[r2SCAN] As_Ga near the Al2O3/As-terminated In0.5Ga0.5As(001) interface, 5.4 Å into the In0.5Ga0.5As from interface 2, the lower As-terminated (001) face of In0.5Ga0.5As against Al2O3, at a site bonded to 4 As (remark: one site in one model; one charge is only metastable; not converged with the cell's size; the same calculation in HSE06 missed its lab check): E(0/-2) − EV, with EV of In0.5Ga0.5As = 0.68 eV, E(-1/-2) − EV, with EV of In0.5Ga0.5As = 0.46 eV